First-principles data

formula & case & theory & remark & result \\
\hline
a-HfO2 with an OH site density of 6.7 sites/nm² & trichloro(cyclopentadienyl)hafnium adsorbed on a full inhibitor layer of aniline (bound by aniline + OH* → C6H6N* + H2O; 4.2 per nm²), less one molecule per cell,, at a gas pressure of 10 Pa, in a 1.19 nm² simulation cell & transition-state theory on rev-vdW-DF2//r2SCAN+rVV10 & not checked against measurements; one patch of a glass that a learned potential made; with estimated vibrations & log10(equilibrium coverage) of the molecularly adsorbed species at 250 °C, as a fraction of sites and with reactions neglected -8.6 \\
Cu2O(100) with 5.6 bridging OH per nm² (a model of copper's native oxide), carrying the product of O-H* + MoO2(acac)2 → O-MoO2(acac)* + Hacac & H2 adsorbed, 1.43 nm² cell, gas at 10 Pa & transition-state theory on optB88-vdW//r2SCAN+rVV10 & not checked against measurements; the precursor's own reaction is doubtful & log10(equilibrium coverage) of the molecularly adsorbed species at 250 °C, as a fraction of sites and with reactions neglected -7.7 \\
clean TiN(100) & tricarbonyl(trimethylenemethane)ruthenium adsorbed on a full inhibitor layer of butanoic acid (bound by nPrCOOH → C4H7O2* + ½ H2; 5.6 per nm²), at a gas pressure of 10 Pa, in a 1.78 nm² simulation cell & transition-state theory on rev-vdW-DF2//r2SCAN+rVV10 & not checked against measurements; its electronic state is in doubt; with estimated vibrations & log10(equilibrium coverage) of the molecularly adsorbed species at 250 °C, as a fraction of sites and with reactions neglected -10.9 \\
clean W(110) & HfI4 adsorbed on a full inhibitor layer of butanethiol (bound by BuSH → C4H9S* + ½ H2; 6.1 per nm²), less one molecule per cell,, at a gas pressure of 10 Pa, in a 1.48 nm² simulation cell & transition-state theory on optB88-vdW//r2SCAN+rVV10 & not checked against measurements; the reference layer relaxed to a lower form; with estimated vibrations & log10(equilibrium coverage) of the molecularly adsorbed species at 250 °C, as a fraction of sites and with reactions neglected -7.9 \\
a-SiO2 with an OH site density of 4.1 sites/nm² & dicarbonyl(methylcyclopentadienyl)(nitrosyl)molybdenum adsorbed on a full inhibitor layer of acetic acid (bound by AcOH + OH* → C2H3O2* + H2O; 3.4 per nm²), at a gas pressure of 10 Pa, in a 1.45 nm² simulation cell & transition-state theory on ωB97M-V//r2SCAN+rVV10 & not checked against measurements; one patch of a glass that a learned potential made; the slab has a lower form; with estimated vibrations & log10(equilibrium coverage) of the molecularly adsorbed species at 250 °C, as a fraction of sites and with reactions neglected -7.1 \\
amorphous Al2O3 with 7.2 OH per nm² & bis(acetylacetonato)dioxomolybdenum adsorbed on a full inhibitor layer of bis(dimethylamino)dimethylsilane (bound by SiMe2(NMe2)2 + H* → SiC4H12N* + C2H7N; 1.8 per nm²), 1.11 nm² cell, gas at 10 Pa & transition-state theory on optB88-vdW//r2SCAN+rVV10 & not checked against measurements; crowded by its periodic images; one patch of a glass that a learned potential made; the slab has a lower form; with estimated vibrations & log10(equilibrium coverage) of the molecularly adsorbed species at 250 °C, as a fraction of sites and with reactions neglected -5.6 \\
bare Cu(111) & tricarbonyl(trimethylenemethane)ruthenium adsorbed on a full inhibitor layer of diethyl sulfide (bound by Et2S → C4H9S* + ½ H2; 2.7 per nm²), less one molecule per cell,, 1.48 nm² cell, gas at 10 Pa & transition-state theory on r2SCAN+rVV10 & not checked against measurements; the inhibitors move aside, over an unknown barrier; with estimated vibrations & log10(equilibrium coverage) of the molecularly adsorbed species at 250 °C, as a fraction of sites and with reactions neglected -5.4 \\
clean Mo(110) & MoO2Cl2 adsorbed on a full inhibitor layer of 1-octanethiol (bound by OctSH → C8H17S* + ½ H2; 5.9 per nm²), less one molecule per cell,, at a gas pressure of 10 Pa, in a 1.54 nm² simulation cell & transition-state theory on rev-vdW-DF2//r2SCAN+rVV10 & not checked against measurements; it binds more strongly between the inhibitors; the adsorbed precursor has a lower state, perhaps behind a barrier; the reference layer relaxed to a lower form; with estimated vibrations & log10(equilibrium coverage) of the molecularly adsorbed species at 400 °C, as a fraction of sites and with reactions neglected -8.8 \\
amorphous Ta2O5 at 4.7 OH·nm⁻² bearing the O-MoH(C5H5)2* species left when Cp2MoH2 reacts with O-H* and gives off H2 & H2 adsorbed, at a gas pressure of 10 Pa, in a 1.27 nm² simulation cell & transition-state theory on r2SCAN+rVV10 & not checked against measurements; one patch of a glass that a learned potential made; the precursor's own reaction is doubtful; the slab has a lower form & log10(equilibrium coverage) of the molecularly adsorbed species at 250 °C, as a fraction of sites and with reactions neglected -7.8 \\
clean Ru(0001) & bis(ethylcyclopentadienyl)ruthenium adsorbed on a full inhibitor layer of CF3C2H4SH (bound by CF3C2H4SH → C3H4SF3* + ½ H2; 5.7 per nm²), at a gas pressure of 10 Pa, in a 1.57 nm² simulation cell & transition-state theory on r2SCAN+rVV10 & not checked against measurements; with estimated vibrations & log10(equilibrium coverage) of the molecularly adsorbed species at 250 °C, as a fraction of sites and with reactions neglected -9.9 \\
monoclinic ZrO2(-111), hydroxylated (4.5 bridging OH per nm²) & bis(acetylacetonato)dioxomolybdenum adsorbed, at a gas pressure of 10 Pa, in a 1.33 nm² simulation cell & transition-state theory on HSE06-D3(BJ)//r2SCAN+rVV10 & not checked against measurements; includes a rearrangement of the surface & log10(equilibrium coverage) of the molecularly adsorbed species at 250 °C, as a fraction of sites and with reactions neglected 0.0 \\
a-Si3N4 with 4.3 NH2/nm² and 4.3 NH/nm² & tricarbonyl(trimethylenemethane)ruthenium adsorbed on a full inhibitor layer of phenol (bound by phenol → C6H5O* + H*; 1.7 per nm²), less one molecule per cell,, at a gas pressure of 10 Pa, in a 1.16 nm² simulation cell & transition-state theory on r2SCAN+rVV10 & not checked against measurements; one patch of a glass that a learned potential made; the slab has a lower form; with estimated vibrations & log10(equilibrium coverage) of the molecularly adsorbed species at 250 °C, as a fraction of sites and with reactions neglected -7.3 \\